Simulation summary

At the HSE06+D3(BJ) level, bismuthinite (Bi2S3) (Pnma) (-2.4% uniaxial strain along [001], other dimensions held) shows a calculated band gap of 1.74 eV. As measured, unstrained Bi2S3 (Pnma) has a band gap of 1.3 eV (298 K).

According to r2SCAN+rVV10, cubic TaFeF6 (#225) (uniaxially strained by +2% along [001]) has a calculated band gap of 0.00 eV.